Calculated properties

ordered GaSe₀.₂₅S₀.₇₅ [P-6m2] by PET-OMat-S+D3(BJ) (machine-learned potential) => average volume per atom 22.2 Å^3/atom
GeO₂Zn [R-3m] by DFT (PBE) => softest optical mode frequency at q = 0 (negative if unstable) -138.0 1/cm